Task: estimate the PW91 result for TlGaTeSe in No. 46 (remark: doubtful: it includes the strain energy of another functional's geometry).
Answer: energy of mixing ΔE_mix (reference states: TlGaTe₂ and TlGaSe₂, both in space group I4/mcm) 10.43 meV per atom